First-principles data

PdScCa [P4/nmm, no. 129] | r2SCAN | average Bader volume per Ca atom: 17.2 Å^3 | average Bader volume per Sc atom: 13.4 Å^3 | average Bader volume per Pd atom: 44.6 Å^3
C11H6F5NO2 [P-1] | r²SCAN+rVV10 | average Bader volume per C atom: 8.4 Å^3 | average Bader volume per H atom: 5.5 Å^3 | average Bader volume per O atom: 15.9 Å^3 | average Bader volume per N atom: 10.9 Å^3 | average Bader volume per F atom: 14.6 Å^3